Calculated properties

Task: estimate the r2SCAN meta-GGA result for Ti2CuAl (P4/mmm).
Answer: lowest optical phonon at the zone centre (negative if imaginary) 161.8 cm⁻¹

Q: What does GGA-PBEsol give for LiCd2P2 (I4/mmm)?
A: The density of states within about 0.2 eV of the Fermi level is 0.362 states/eV per atom, the Drude plasma energy (mean over directions) is 4.567 eV, the Drude plasma energy (in the basal plane) is 2.371 eV, the Drude plasma energy (along c) is 7.164 eV, the resistivity times mean free path, ρλ (mean over directions) is 16.78 10⁻¹⁶ Ω m² and the resistivity times mean free path, ρλ (in the basal plane) is 60.38 10⁻¹⁶ Ω m².

Q: What does GGA-PBEsol give for InB3N4 (P-43m) (+1.5% biaxial strain in the (001) plane, other dimensions held)?
A: The mean distance to the nearest neighbour is 1.718 Å, the shortest distance from In to its first shell of neighbours is 1.979 Å and the longest distance from In to its first shell of neighbours is 1.979 Å.

Task: estimate the GGA-PBEsol result for NbSiAs (P4/nmm) (-2.4% biaxial strain in the (001) plane).
Answer: density of states within about 0.2 eV of the Fermi level 0.190 states/eV per atom, Drude plasma energy (mean over directions) 2.135 eV, Drude plasma energy (in the basal plane) 2.277 eV, Drude plasma energy (along c) 1.817 eV, resistivity times mean free path, ρλ (mean over directions) 49.29 10⁻¹⁶ Ω m² and resistivity times mean free path, ρλ (in the basal plane) 41.47 10⁻¹⁶ Ω m²

Task: estimate the GFN1-xTB (tight binding) result for Be2TeSe (P-4m2).
Answer: volume 19 Å³/atom

Task: estimate the GGA-PBEsol result for B1 strontium telluride.
Answer: shear modulus (Hill average) 21.80 GPa, Young's modulus (Hill average) 54.34 GPa, elastic constant C11 86.43 GPa, elastic constant C12 10.37 GPa, elastic constant C44 14.75 GPa and Poisson's ratio (Hill average) 0.246

Task: estimate the GGA-PBE result for hcp hafnium (No. 194) (under +1.5% shear between [0001] and [112̄0]).
Answer: density of states within about 0.2 eV of the Fermi level 0.796 states/eV per atom, mean Fermi velocity 3.936 10⁵ m/s, energy relative to the unstrained cell 0.915 meV/atom and shear stress 0.845 GPa

Q: What does GGA-PBEsol give for rhombohedral ScAlN₂ (No. 160) (+1% uniaxial strain parallel to [11̄00])?
A: The lattice constant a is 3.270 Å, the lattice constant c is 16.15 Å, the density is 3.352 g/cm³, the mean distance to the nearest neighbour is 1.949 Å, the shortest distance from Al to its first shell of neighbours is 1.896 Å and the longest distance from Al to its first shell of neighbours is 1.979 Å.